DFT results

Formula  Case  Method  Remark  ²⁹Si a<sub>iso</sub> [MHz]  Axial spin-dipolar term b of the ²⁹Si A-tensor (A∥ = a<sub>iso</sub> + 2b) [MHz]
c-Si  interstitial Mn complexed with a substitutional B dopant, charge +1, spin 5/2, about C3v symmetry, nucleus: Si with 4 Si at 2.35 to 2.47 Å and 1 Mn at 2.48 Å, 2.48 Å from the atom with the most spin, mean of 3 alike  PBEsol on HSE06 geometries  the isotropic part lacks core polarization  1.66  1.33